compound & system & method & remark & result \\
\hline
gaseous (SiCl3)2O & name: hexachlorodisiloxane & binary-encounter-Bethe (BEB) theory on G0W0 levels//ωB97X-D3(BJ) & this method missed its lab check & peak total electron-impact ionization cross section 25.5 Å² \\
gaseous NbCl4(OiPr) & name: tetrachloro(isopropoxo)niobium & binary-encounter-Bethe (BEB) theory on Hartree-Fock orbitals with an ωB97M-V threshold & not checked against measurements & peak total electron-impact ionization cross section 24.1 Å²; electron energy at the peak of the ionization cross section 76 eV \\
gaseous Zn(OAc) & name: (acetato)zinc & binary-encounter-Bethe (BEB) theory on Hartree-Fock orbitals with an ωB97M-V threshold & this method missed its lab check & peak total electron-impact ionization cross section 9.57 Å² \\
gaseous As(NH2)3 & name: triaminoarsine & binary-encounter-Bethe (BEB) theory on Hartree-Fock orbitals with an ωB97M-V threshold & this method missed its lab check & peak total electron-impact ionization cross section 11.2 Å² \\